{"compound": "amorphous InGaZnO4", "system": "In atom (neighbours O at 2.09, 2.12, 2.20 and 2.27 Å; H at 1.82 Å; nearest metal Zn at 3.02 Å; 1.82 Å from the defect) at interstitial H (charge -1; as H on metal; nearest metals In at 1.8 Å, In at 2.0 Å, Ga at 2.7 Å, Zn at 2.7 Å and Zn at 3.0 Å)", "method": "DFT-r2SCAN", "remark": "such values missed their lab check, which had only other elements; a learned potential made the glass; usually not the lowest form at this charge; includes a lasting rearrangement of the glass", "quadrupole coupling constant C_Q of ¹¹⁵In [MHz]": 242, "EFG asymmetry parameter η": 0.41}